## IrCa2LiN2 [Pmmm, #47]
DFT (r2SCAN) results
phonon contribution to the resistivity at 77 K (Ziman formula, r2SCAN meta-GGA): 0.38 μΩ-cm
temperature coefficient of resistivity (TCR) due to electron-phonon scattering at room temperature: 0.493 % per K
Drude relaxation time at room temperature (r2SCAN): 64.4 fs
intraband plasma energy at the r2SCAN level: 4.41 eV
r2SCAN resistivity of a square wire of width 8 nm at room temperature: 2.7 μΩ-cm